We ran r²SCAN on Ga2Al2SbAs3 [Fmm2] (remark: doubtful: it includes the strain energy of another functional's geometry) and found that its mixing energy relative to GaAlSb2 and GaAlAs2 in the P-4m2 structure is 20.04 meV atom⁻¹.